Simulation summary

GaAsSSe<sub>3</sub> (P1, #1), at the lattice parameters of GaPSSe<sub>3</sub>
functional: DFT-r2SCAN
mean distance to the nearest neighbour: 2.275 Å
mean distance from the As site to its 4 nearest neighbours: 2.294 Å